Simulation summary

rev-vdW-DF2 run on Mo(NH)(PF₃)₃ adsorbed on the Mo/N-terminated (001) surface of β-Mo₂N (remark: some starts fell apart, so it may be short-lived) finished: r(Mo–N) within the adsorbate = 2.17 Å